DFT results

According to r2SCAN+rVV10, ScPTe (#59) has a reflectance (λ = 450 nm) of 42 %, a reflectance (λ = 550 nm) of 32 %, a reflectance (λ = 633 nm) of 38 % and a reflectance (λ = 650 nm) of 40 %.
According to r2SCAN+rVV10, BaZnBi$_{2}$ intermetallic (#139) has a reflectance (λ = 450 nm) of 53 %, a reflectance (λ = 550 nm) of 39 %, a reflectance (λ = 633 nm) of 37 % and a reflectance (λ = 650 nm) of 36 %.
At the r²SCAN level, AuIn intermetallic (#194) shows a reflectance (λ = 450 nm) of 77 %, a reflectance (λ = 550 nm) of 76 %, a reflectance (λ = 633 nm) of 78 % and a reflectance (λ = 650 nm) of 77 %.
According to r²SCAN, VB$_{3}$ (vanadium boride) (#12) has a reflectance (λ = 450 nm) of 48 %, a reflectance (λ = 550 nm) of 52 %, a reflectance (λ = 633 nm) of 53 % and a reflectance (λ = 650 nm) of 53 %.
At the r²SCAN level, Co$_{3}$Pt intermetallic (#25) shows a reflectance (λ = 450 nm) of 67 %, a reflectance (λ = 550 nm) of 69 %, a reflectance (λ = 633 nm) of 69 % and a reflectance (λ = 650 nm) of 69 %.
According to r²SCAN, YIr3Zn2 (P6/mmm) has a reflectance (λ = 450 nm) of 56 %, a reflectance (λ = 550 nm) of 64 %, a reflectance (λ = 633 nm) of 68 % and a reflectance (λ = 650 nm) of 69 %.
According to r²SCAN, ZrCoP (zirconium cobalt phosphide) (#194) has a reflectance (λ = 450 nm) of 39 %, a reflectance (λ = 550 nm) of 43 %, a reflectance (λ = 633 nm) of 45 % and a reflectance (λ = 650 nm) of 46 %.
At the r²SCAN level, La$_{2}$Y$_{2}$Ag intermetallic (#139) shows a reflectance (λ = 450 nm) of 64 %, a reflectance (λ = 550 nm) of 58 %, a reflectance (λ = 633 nm) of 58 % and a reflectance (λ = 650 nm) of 58 %.
According to r²SCAN, Hf2AgAu (Pmma) has a reflectance (λ = 450 nm) of 57 %, a reflectance (λ = 550 nm) of 49 %, a reflectance (λ = 633 nm) of 49 % and a reflectance (λ = 650 nm) of 50 %.
At the r²SCAN level, Ir4Ga8B (I41/acd) shows a reflectance (λ = 450 nm) of 47 %, a reflectance (λ = 550 nm) of 48 %, a reflectance (λ = 633 nm) of 47 % and a reflectance (λ = 650 nm) of 47 %.
At the r2SCAN+rVV10 level, ordered RuI$_{2.5}$Br$_{0.5}$ (#38) shows a reflectance (λ = 450 nm) of 28 %, a reflectance (λ = 550 nm) of 34 %, a reflectance (λ = 633 nm) of 31 % and a reflectance (λ = 650 nm) of 31 %.
According to r²SCAN, Sr$_{2}$Cu$_{4}$GaSn$_{3}$ intermetallic (#115) has a reflectance (λ = 450 nm) of 37 %, a reflectance (λ = 550 nm) of 57 %, a reflectance (λ = 633 nm) of 65 % and a reflectance (λ = 650 nm) of 66 %.
According to r²SCAN, BaCaMgAu$_{2}$ intermetallic (#119) has a reflectance (λ = 450 nm) of 68 %, a reflectance (λ = 550 nm) of 68 %, a reflectance (λ = 633 nm) of 63 % and a reflectance (λ = 650 nm) of 63 %.
According to r²SCAN, Y$_{5}$RhZn$_{4}$ intermetallic (#123) has a reflectance (λ = 450 nm) of 46 %, a reflectance (λ = 550 nm) of 45 %, a reflectance (λ = 633 nm) of 49 % and a reflectance (λ = 650 nm) of 50 %.
At the r2SCAN+rVV10 level, BaAl intermetallic (#194) shows a reflectance (λ = 450 nm) of 41 %, a reflectance (λ = 550 nm) of 46 %, a reflectance (λ = 633 nm) of 46 % and a reflectance (λ = 650 nm) of 46 %.
According to r²SCAN, Y$_{3}$IrAg$_{2}$In$_{3}$ intermetallic (#189) has a reflectance (λ = 450 nm) of 46 %, a reflectance (λ = 550 nm) of 57 %, a reflectance (λ = 633 nm) of 49 % and a reflectance (λ = 650 nm) of 48 %.
At the r²SCAN level, YMgPt2Ga4 (Amm2) shows a reflectance (λ = 450 nm) of 49 %, a reflectance (λ = 550 nm) of 55 %, a reflectance (λ = 633 nm) of 54 % and a reflectance (λ = 650 nm) of 54 %.
According to r²SCAN, MgNi6Ge6 (P6/mmm) has a reflectance (λ = 450 nm) of 40 %, a reflectance (λ = 550 nm) of 53 %, a reflectance (λ = 633 nm) of 55 % and a reflectance (λ = 650 nm) of 55 %.
According to r²SCAN, SrSn intermetallic (#63) has a reflectance (λ = 450 nm) of 46 %, a reflectance (λ = 550 nm) of 44 %, a reflectance (λ = 633 nm) of 45 % and a reflectance (λ = 650 nm) of 43 %.
At the r²SCAN level, Sr$_{2}$Rh$_{4}$Sn$_{3}$As (strontium rhodium tin arsenide) (#115) shows a reflectance (λ = 450 nm) of 45 %, a reflectance (λ = 550 nm) of 53 %, a reflectance (λ = 633 nm) of 57 % and a reflectance (λ = 650 nm) of 59 %.
According to r²SCAN, LaIr intermetallic (#63) has a reflectance (λ = 450 nm) of 60 %, a reflectance (λ = 550 nm) of 62 %, a reflectance (λ = 633 nm) of 61 % and a reflectance (λ = 650 nm) of 61 %.
According to r²SCAN, Nb$_{3}$Au intermetallic (#65) has a reflectance (λ = 450 nm) of 57 %, a reflectance (λ = 550 nm) of 61 %, a reflectance (λ = 633 nm) of 66 % and a reflectance (λ = 650 nm) of 67 %.
At the r²SCAN level, Mg$_{5}$Ag$_{2}$ intermetallic (#15) shows a reflectance (λ = 450 nm) of 83 %, a reflectance (λ = 550 nm) of 82 %, a reflectance (λ = 633 nm) of 82 % and a reflectance (λ = 650 nm) of 82 %.
At the r²SCAN level, Sc$_{6}$In$_{2}$ON (#225) shows a reflectance (λ = 450 nm) of 50 %, a reflectance (λ = 550 nm) of 47 %, a reflectance (λ = 633 nm) of 49 % and a reflectance (λ = 650 nm) of 54 %.
At the r²SCAN level, AuIn$_{4}$ intermetallic (#68) shows a reflectance (λ = 450 nm) of 83 %, a reflectance (λ = 550 nm) of 83 %, a reflectance (λ = 633 nm) of 83 % and a reflectance (λ = 650 nm) of 82 %.
At the r²SCAN level, La$_{2}$Ni$_{2}$Cu$_{3}$ intermetallic (#12) shows a reflectance (λ = 450 nm) of 53 %, a reflectance (λ = 550 nm) of 54 %, a reflectance (λ = 633 nm) of 55 % and a reflectance (λ = 650 nm) of 56 %.
At the r²SCAN level, Mn$_{2}$Ir$_{6}$B (manganese iridium boride) (#225) shows a reflectance (λ = 450 nm) of 58 %, a reflectance (λ = 550 nm) of 56 %, a reflectance (λ = 633 nm) of 58 % and a reflectance (λ = 650 nm) of 59 %.
At the r2SCAN+rVV10 level, La$_{4}$As$_{3}$F (#65) shows a reflectance (λ = 450 nm) of 28 %, a reflectance (λ = 550 nm) of 29 %, a reflectance (λ = 633 nm) of 24 % and a reflectance (λ = 650 nm) of 23 %.
According to r²SCAN, Rh$_{4}$CuZn$_{5}$ intermetallic (#123) has a reflectance (λ = 450 nm) of 56 %, a reflectance (λ = 550 nm) of 54 %, a reflectance (λ = 633 nm) of 55 % and a reflectance (λ = 650 nm) of 55 %.
At the r²SCAN level, TaNi2P (Pnma) shows a reflectance (λ = 450 nm) of 52 %, a reflectance (λ = 550 nm) of 53 %, a reflectance (λ = 633 nm) of 53 % and a reflectance (λ = 650 nm) of 53 %.
According to r²SCAN, MgGaAl$_{3}$ intermetallic (#11) has a reflectance (λ = 450 nm) of 84 %, a reflectance (λ = 550 nm) of 83 %, a reflectance (λ = 633 nm) of 82 % and a reflectance (λ = 650 nm) of 81 %.
At the r2SCAN+rVV10 level, Sr$_{2}$Rh$_{3}$PdBi$_{4}$ intermetallic (#115) shows a reflectance (λ = 450 nm) of 34 %, a reflectance (λ = 550 nm) of 44 %, a reflectance (λ = 633 nm) of 51 % and a reflectance (λ = 650 nm) of 51 %.